Hf$_3$RhCu$_2$Al$_3$ in P31m | PBEsol | density of states N(E) averaged over approximately E$_F$ ± 0.4 eV: 0.650 states/eV per atom
CaNi$_4$Si$_6$ in I-42m, (001) face, film thickness 12.6 Å | PBEsol | surface formation energy: 1.30 J/m2
Li$_2$HfCl$_6$ in R-3, 2D sheet, thickness of 2 layers | vdW-DF2 | IP: 8.49 eV
CaPd$_4$Bi$_2$ in P4$_2$/mnm, (100) face, film thickness 4.0 Å | HSE06 | work function: 4.44 eV
Ba$_2$AgZn$_4$Al$_3$ in P-4m2, $\mathrm{Cd_{Ag}}$ center, 1 of 4 replaced | HSE06 | density of states N(E) averaged over approximately E$_F$ ± 0.4 eV: 0.448 states/eV per atom
BaMgO2 in Pnma | r2SCAN (remark: doubtful: it includes the strain energy of another functional's geometry) | heat of formation: -2.85 eV/atom
2H-SnS$_2$, $\mathrm{B_{Sn}}$ center, 1 of 9 replaced | B3PW91 | calculated largest E$_g$ near the Fermi energy: 1.241 eV | calculated HOMO-LUMO energy gap ΔE$_{HL}$: 0.798 eV | total spin magnetic moment of the cell: 1 μ_B | maximum spin magnetic moment on a single atom: 0.231 μ_B [observed: undoped SnS2 (hexagonal, P-3m1): band gap 2.3 eV]
Hf3TaS2Se6 in P2/m | HSE06+D3(BJ) | density of states N(E) averaged over approximately E$_F$ ± 0.4 eV: 0.227 states/eV per atom